| crystal | theory | remark | result |
|---|---|---|---|
| Mg(101̄0) (P6₃/mmc)/Dy₂O₃(110) (Ia3̄) interface | r2SCAN+rVV10 | this method failed a lab check: work of separation | work of separation 1.29 J/m² |
| Si(100) (Fd3̄m)/YN(100) (Fm3̄m) interface | r2SCAN+rVV10 | - | work of separation 1.37 J/m²; shortest distance across 1.82 Å; interface dipole 2.23 eV |
| K₂Pt(110) (Fm3̄m)/Dy₂O₃(110) (Ia3̄) interface | r2SCAN+rVV10 | - | work of separation 1.05 J/m²; shortest distance across 2.57 Å; interface dipole -0.222 eV |
| MoO₂(100) (P4₂/mnm)/CaHBr(001) (P4/nmm) interface | r2SCAN+rVV10 | this method failed a lab check: work of separation | work of separation 0.184 J/m² |
| Ba₃W₂O₉(011̄2) (R3̄c)/CuGaS₂(110) (I4̄2d) interface | r2SCAN+rVV10 | - | work of separation 0.686 J/m²; shortest distance across 1.89 Å; interface dipole -1.65 eV |
| HfRu(111) (Pm3̄m)/Os(0001) (P6₃/mmc) interface | r2SCAN+rVV10 | - | work of separation 4.70 J/m²; shortest distance across 2.50 Å; contact potential -1.22 eV |
| BaTiO₃(112̄0) (R3m)/PbS(100) (Fm3̄m) interface | r2SCAN+rVV10 | - | work of separation 0.527 J/m²; shortest distance across 2.42 Å; interface dipole -0.0228 eV |
| Ti₂InN(0001) (P6₃/mmc)/Zn₂SnO₄(101) (Imma) [spinel (111)] interface | r2SCAN+rVV10 | this method failed a lab check: work of separation | work of separation 2.82 J/m² |